Within DFT-r2SCAN, an In atom (bonded to 6 O; 3.90 Å from the defect) at interstitial H (charge +1; as a hydroxyl; nearest metals Ga at 2.3 Å, Zn at 2.5 Å, Zn at 2.5 Å, In at 2.6 Å and Zn at 2.7 Å) in am-InGaZnO4 (remark: not checked against measurements; a learned potential made the glass; without the cell's charged background, about 0.2 eV higher per unit of positive charge; with the core hole its sign may differ) is found to have an In 1s XPS binding energy shift (initial-state approximation) referenced to the mean of all In sites in the defect-free film of -0.29 eV and an In 1s BE shift (initial state only, same atom, defective minus pristine) of 0.03 eV.